r2SCAN meta-GGA gives lithium calcium vanadium nitride (Li3CaVN3) (R-3) a mean Bader basin volume (Li) of 3.1 Å³, a mean Bader basin volume (Ca) of 12.9 Å³, a mean Bader basin volume (V) of 10.3 Å³ and a mean Bader basin volume (N) of 19.2 Å³.
r2SCAN meta-GGA gives intermetallic Hf2NiCu3In2 (P3m1) a mean Bader basin volume (Hf) of 14.8 Å³, a mean Bader basin volume (Ni) of 15.6 Å³, a mean Bader basin volume (Cu) of 15.3 Å³ and a mean Bader basin volume (In) of 19.2 Å³.
r2SCAN+U predicts that copper iron chromium oxide (CuFeCrO4) (P4_122) has a mean Bader basin volume (Cu) of 10.9 Å³, a mean Bader basin volume (Fe) of 7.5 Å³, a mean Bader basin volume (Cr) of 7.5 Å³ and a mean Bader basin volume (O) of 11.7 Å³.
r2SCAN meta-GGA gives lanthanum indium silicide (La12InSi5) (Immm) a mean Bader basin volume (La) of 29.7 Å³, a mean Bader basin volume (In) of 47.4 Å³ and a mean Bader basin volume (Si) of 30.3 Å³.
r2SCAN meta-GGA predicts that intermetallic ScZrAg (Cmcm) has a mean Bader basin volume (Sc) of 12.9 Å³, a mean Bader basin volume (Zr) of 24.2 Å³ and a mean Bader basin volume (Ag) of 26.2 Å³.
r2SCAN meta-GGA predicts that intermetallic YbPd5Al2 (I4/mmm) has a mean Bader basin volume (Yb) of 14.0 Å³, a mean Bader basin volume (Pd) of 19.9 Å³ and a mean Bader basin volume (Al) of 5.7 Å³.
r2SCAN meta-GGA predicts that intermetallic Y3Cu4Au2 (C2/m) has a mean Bader basin volume (Y) of 15.5 Å³, a mean Bader basin volume (Cu) of 18.4 Å³ and a mean Bader basin volume (Au) of 27.2 Å³.
r2SCAN meta-GGA predicts that niobium dioxyfluoride (Amm2) has a mean Bader basin volume (Nb) of 9.1 Å³, a mean Bader basin volume (O) of 16.7 Å³ and a mean Bader basin volume (F) of 14.5 Å³.
r2SCAN meta-GGA gives intermetallic SrCa4Pd (Immm) a mean Bader basin volume (Sr) of 37.8 Å³, a mean Bader basin volume (Ca) of 33.0 Å³ and a mean Bader basin volume (Pd) of 62.9 Å³.
r2SCAN+rVV10 predicts that C9H4FeN2O4 (P2_1/c) has a mean Bader basin volume (Fe) of 11.3 Å³, a mean Bader basin volume (C) of 8.4 Å³, a mean Bader basin volume (O) of 15.1 Å³, a mean Bader basin volume (N) of 14.2 Å³ and a mean Bader basin volume (H) of 4.4 Å³.
r2SCAN+rVV10 predicts that Tl2SnTeSe (P21/m) has a mean Bader basin volume (Tl) of 30.9 Å³, a mean Bader basin volume (Sn) of 26.4 Å³, a mean Bader basin volume (Te) of 42.5 Å³ and a mean Bader basin volume (Se) of 32.8 Å³.
r2SCAN+rVV10 predicts that TlBiZnCl6 (P-31c) has a mean Bader basin volume (Tl) of 32.6 Å³, a mean Bader basin volume (Bi) of 20.6 Å³, a mean Bader basin volume (Zn) of 10.4 Å³ and a mean Bader basin volume (Cl) of 32.4 Å³.
r2SCAN meta-GGA gives Ca2CoPdN (P4/mmm) a mean Bader basin volume (Ca) of 13.1 Å³, a mean Bader basin volume (Co) of 17.2 Å³, a mean Bader basin volume (Pd) of 31.1 Å³ and a mean Bader basin volume (N) of 13.7 Å³.
r2SCAN+U predicts that chromium rhodium oxide (CrRhO4) (I4_1md) has a mean Bader basin volume (Cr) of 7.0 Å³, a mean Bader basin volume (Rh) of 10.5 Å³ and a mean Bader basin volume (O) of 10.6 Å³.
r2SCAN+U+rVV10 predicts that rubidium manganese titanium chloride (RbMnTiCl6) (C2/c) has a mean Bader basin volume (Rb) of 28.6 Å³, a mean Bader basin volume (Mn) of 11.2 Å³, a mean Bader basin volume (Ti) of 9.5 Å³ and a mean Bader basin volume (Cl) of 31.9 Å³.
r2SCAN meta-GGA predicts that Ag2BiPuSe4 (P2/m) has a mean Bader basin volume (Ag) of 20.1 Å³, a mean Bader basin volume (Bi) of 23.6 Å³, a mean Bader basin volume (Pu) of 21.6 Å³ and a mean Bader basin volume (Se) of 28.5 Å³.
r2SCAN+rVV10 predicts that Sr5Sb2O2 (Ima2) has a mean Bader basin volume (Sr) of 20.7 Å³, a mean Bader basin volume (Sb) of 58.7 Å³ and a mean Bader basin volume (O) of 20.7 Å³.
r2SCAN meta-GGA gives TaNb2W2Mo4 (C2/m) a mean Bader basin volume (Ta) of 16.1 Å³, a mean Bader basin volume (Nb) of 15.1 Å³, a mean Bader basin volume (W) of 17.9 Å³ and a mean Bader basin volume (Mo) of 16.3 Å³.
r2SCAN+rVV10 gives Rb8Zr6GeBr20 (Fm-3m) a mean Bader basin volume (Rb) of 29.1 Å³, a mean Bader basin volume (Zr) of 15.0 Å³, a mean Bader basin volume (Ge) of 25.0 Å³ and a mean Bader basin volume (Br) of 39.5 Å³.
r2SCAN+U+rVV10 predicts that cesium zinc chromium iodide (CsZn2CrI8) (R-3) has a mean Bader basin volume (Cs) of 41.5 Å³, a mean Bader basin volume (Zn) of 15.6 Å³, a mean Bader basin volume (Cr) of 11.9 Å³ and a mean Bader basin volume (I) of 44.8 Å³.
r2SCAN+U predicts that Ni3PoO6 (R3) has a mean Bader basin volume (Ni) of 8.9 Å³, a mean Bader basin volume (Po) of 12.3 Å³ and a mean Bader basin volume (O) of 11.7 Å³.
r2SCAN meta-GGA predicts that strontium copper fluoride (SrCuF6) (P-1) has a mean Bader basin volume (Sr) of 16.1 Å³, a mean Bader basin volume (Cu) of 6.3 Å³ and a mean Bader basin volume (F) of 12.4 Å³.
r2SCAN meta-GGA gives strontium lanthanum technetium nitride (SrLaTcN4) (P2_1/m) a mean Bader basin volume (Sr) of 18.6 Å³, a mean Bader basin volume (La) of 19.4 Å³, a mean Bader basin volume (Tc) of 11.5 Å³ and a mean Bader basin volume (N) of 17.8 Å³.
r2SCAN+U gives uranium plutonium fluoride (UPu2F8) (C2/m) a mean Bader basin volume (U) of 19.6 Å³, a mean Bader basin volume (Pu) of 20.3 Å³ and a mean Bader basin volume (F) of 15.7 Å³.
r2SCAN+rVV10 gives LiAl(IO3)4 (P-1) a mean Bader basin volume (Li) of 3.0 Å³, a mean Bader basin volume (Al) of 3.2 Å³, a mean Bader basin volume (I) of 15.7 Å³ and a mean Bader basin volume (O) of 14.7 Å³.
r2SCAN+rVV10 predicts that Sr4Te3I2 (C2/m) has a mean Bader basin volume (Sr) of 20.7 Å³, a mean Bader basin volume (Te) of 56.2 Å³ and a mean Bader basin volume (I) of 56.2 Å³.
r2SCAN meta-GGA predicts that calcium yttrium aluminum oxide (CaYAl3O7) (P2_1) has a mean Bader basin volume (Ca) of 12.7 Å³, a mean Bader basin volume (Y) of 12.8 Å³, a mean Bader basin volume (Al) of 3.4 Å³ and a mean Bader basin volume (O) of 16.2 Å³.
r2SCAN meta-GGA predicts that intermetallic FeIr5 (Cm) has a mean Bader basin volume (Fe) of 9.4 Å³ and a mean Bader basin volume (Ir) of 14.9 Å³.
r2SCAN meta-GGA gives intermetallic CaLa4Co2 (P-1) a mean Bader basin volume (Ca) of 36.4 Å³, a mean Bader basin volume (La) of 37.9 Å³ and a mean Bader basin volume (Co) of 21.3 Å³.
r2SCAN meta-GGA predicts that nickel germanide (Ni3Ge2) (Cmcm) has a mean Bader basin volume (Ni) of 11.8 Å³ and a mean Bader basin volume (Ge) of 14.3 Å³.
r2SCAN meta-GGA predicts that Bi2Mo3O12 (P21/c) has a mean Bader basin volume (Bi) of 17.8 Å³, a mean Bader basin volume (Mo) of 9.6 Å³ and a mean Bader basin volume (O) of 14.4 Å³.
r2SCAN+rVV10 predicts that rubidium silver sulfide (RbAgS4) (P2_12_12_1) has a mean Bader basin volume (Rb) of 27.1 Å³, a mean Bader basin volume (Ag) of 21.1 Å³ and a mean Bader basin volume (S) of 25.7 Å³.